DFT-PBEsol run on Na4SrP2 (R-3m, #166) finished: mean atomic volume = 23.4 Å^3/atom
PET-MAD-S 1.6 (machine-learned potential) run on Na3HgF6 (R3, #146), at 4 GPa finished: mean atomic volume = 13.2 Å^3/atom
DFT-PBEsol run on VRu2Mg (Fm-3m, #225), at 10 GPa (remark: without LO-TO splitting) finished: top zone-centre optical mode = 388 cm-1
EAM (force field) run on Ag3Al5 (P2/m, #10) (remark: doubtful: it relaxed to a cell whose proportions differ from the given one's by over 8%) finished: lowest ω_opt(Γ) (< 0 if imaginary) = 68.56 cm-1
MS0 run on Pt3Ni2In (P4/mmm, #123) (remark: doubtful) finished: formation energy = -0.21 eV per atom
HSE06+BSE run on Ca2LaNbO6 (R3, #146), +1% biaxial strain in the (0001) plane (remark: doubtful) finished: lowest direct exciton binding energy = 1.145 eV, energy of the lowest optically active exciton = 4.667 eV, index of refraction at 589 nm (excitons included) = 2.142
SCAN0 run on SrAuO2 (C2/m, #12) finished: calculated direct gap E_g,dir = 4.039 eV
DFT (r2SCAN) run on SnGeSi (P-3m1), +5.4% shear strain between [11-20] and [1-100] finished: lowest ω_opt(Γ) (< 0 if imaginary) = 43.11 cm-1